Simulation summary

K3Sb2Cl9 (space group #150) (-3% biaxial strain in the (0001) plane) was studied in r²SCAN, where its ε_zz (z normal to the (0001) plane) equals 2.171 %.
Hf3ZrSe8 (space group #111) was studied in HSE06@PBE, where its calculated lowest direct band-gap energy E_dir equals 1.265 eV.
TiNiGe half-Heusler was studied in PBEsol, where its static relative permittivity equals 27.8.
Within PET-OMat-S+D3(BJ) (machine-learned potential), ZnSnS3 (space group #156) (started as P3m1) is found to have a formation enthalpy of -0.55 eV per atom.
Within LDA, Ta2WMoS8 (space group #25) (-3% biaxial strain in the (010) plane, other dimensions held) is found to have a density of states within about 0.4 eV of the Fermi energy of 0.413 states/eV per atom.
Within PET-OMat-S (machine-learned potential), Na2NiAs2 (space group Cmcm) is found to have a lowest zone-centre optic mode frequency (negative when imaginary) of 57.91 cm⁻¹.
Within PBEsol, Sn3Pb3Si2 (space group #25) (at 1 GPa) is found to have a density of states within about 0.2 eV of the Fermi energy of 0.182 states/eV per atom.
W4Mo3N7 (space group P-6m2) (P-6m2 order with 21% unlike pairs) was studied in revTPSS, where its calculated band-gap energy equals 0.00 eV.